First-principles data

VCrGaC (P$\bar{3}$m1) | r²SCAN | n(Ga 4p) per atom summed over filled states: 2.3 | barycentre of the filled part of the Ga 4p band referenced to the Fermi energy: -3.60 eV | n(C 2p) per atom summed over filled states: 3.3 | barycentre of the filled part of the C 2p band referenced to the Fermi energy: -4.62 eV
YZrRu$_4$ (F$\bar{4}$3m) | r²SCAN | n(Y 4d) per atom summed over filled states: 2.1 | barycentre of the filled part of the Y 4d band referenced to the Fermi energy: -2.53 eV | n(Zr 4d) per atom summed over filled states: 2.8 | barycentre of the filled part of the Zr 4d band referenced to the Fermi energy: -2.33 eV | n(Ru 4d) per atom summed over filled states: 7.2 | barycentre of the filled part of the Ru 4d band referenced to the Fermi energy: -2.72 eV
La4Sn2As (I-42d) | r²SCAN | n(Sn 5p) per atom summed over filled states: 3.0 | barycentre of the filled part of the Sn 5p band referenced to the Fermi energy: -1.58 eV | n(As 4s) per atom summed over filled states: 1.5 | barycentre of the filled part of the As 4s band referenced to the Fermi energy: -10.56 eV | n(As 4p) per atom summed over filled states: 3.8 | barycentre of the filled part of the As 4p band referenced to the Fermi energy: -2.68 eV
Mg$_{30}$CoVO$_{32}$ (P4/mmm) | r2SCAN+U | n(Co 3d) per atom summed over filled states: 7.2 | cobalt 3d band centre (filled states only, valence band top at zero): -4.59 eV | n(V 3d) per atom summed over filled states: 3.6 | vanadium 3d band centre (filled states only, valence band top at zero): -1.07 eV | n(O 2p) per atom summed over filled states: 5.5 | oxygen 2p band centre (filled states only, valence band top at zero): -4.86 eV
Ti$_4$Ir$_3$Cu (Fmmm) | r²SCAN | n(Ti 3d) per atom summed over filled states: 2.9 | barycentre of the filled part of the Ti 3d band referenced to the Fermi energy: -2.71 eV | n(Ir 5d) per atom summed over filled states: 8.0 | barycentre of the filled part of the Ir 5d band referenced to the Fermi energy: -3.83 eV | n(Cu 3d) per atom summed over filled states: 9.7 | barycentre of the filled part of the Cu 3d band referenced to the Fermi energy: -3.50 eV
Am$_5$Ru$_2$O$_{12}$ (C2/m) | r²SCAN | n(O 2p) per atom summed over filled states: 4.7 | barycentre of the filled part of the O 2p band referenced to the Fermi energy: -4.24 eV
Ho$_2$Pd$_2$In (P4/mbm) | r²SCAN | n(Ho 5d) per atom summed over filled states: 2.0 | barycentre of the filled part of the Ho 5d band referenced to the Fermi energy: -2.51 eV | n(Pd 4d) per atom summed over filled states: 9.3 | barycentre of the filled part of the Pd 4d band referenced to the Fermi energy: -3.48 eV | n(In 5s) per atom summed over filled states: 1.2 | barycentre of the filled part of the In 5s band referenced to the Fermi energy: -5.70 eV
Y$_2$CuZn (P4/mmm) | r²SCAN | n(Y 4d) per atom summed over filled states: 2.4 | barycentre of the filled part of the Y 4d band referenced to the Fermi energy: -1.89 eV | n(Cu 3d) per atom summed over filled states: 9.7 | barycentre of the filled part of the Cu 3d band referenced to the Fermi energy: -3.09 eV | n(Zn 3d) per atom summed over filled states: 9.9 | barycentre of the filled part of the Zn 3d band referenced to the Fermi energy: -7.32 eV
Fe2CrSi (Fm-3m) | r²SCAN | n(Fe 3d) per atom summed over filled states: 7.1 | iron 3d band centre (filled states only, valence band top at zero): -2.24 eV | n(Cr 3d) per atom summed over filled states: 5.1 | chromium 3d band centre (filled states only, valence band top at zero): -2.49 eV | n(Si 3p) per atom summed over filled states: 3.0 | silicon 3p band centre (filled states only, valence band top at zero): -4.89 eV
Ni$_4$Pd$_2$Pt (Cmmm) | r²SCAN | n(Ni 3d) per atom summed over filled states: 8.8 | barycentre of the filled part of the Ni 3d band referenced to the Fermi energy: -2.11 eV | n(Pd 4d) per atom summed over filled states: 9.3 | barycentre of the filled part of the Pd 4d band referenced to the Fermi energy: -2.83 eV | n(Pt 5d) per atom summed over filled states: 9.0 | barycentre of the filled part of the Pt 5d band referenced to the Fermi energy: -3.67 eV
PdAuBi$_4$ (I4/mcm) | r2SCAN+rVV10 | n(Pd 4d) per atom summed over filled states: 9.4 | barycentre of the filled part of the Pd 4d band referenced to the Fermi energy: -2.89 eV | n(Au 5d) per atom summed over filled states: 9.7 | barycentre of the filled part of the Au 5d band referenced to the Fermi energy: -4.63 eV | n(Bi 6s) per atom summed over filled states: 1.9 | barycentre of the filled part of the Bi 6s band referenced to the Fermi energy: -10.82 eV
C$_{21}$H$_{17}$AsO (P2$_1$) | r2SCAN+rVV10 | n(C 2p) per atom summed over filled states: 2.8 | carbon 2p band centre (filled states only, valence band top at zero): -4.99 eV | n(H 1s) per atom summed over filled states: 0.7 | hydrogen 1s band centre (filled states only, valence band top at zero): -6.10 eV | n(As 4s) per atom summed over filled states: 1.5 | arsenic 4s band centre (filled states only, valence band top at zero): -9.20 eV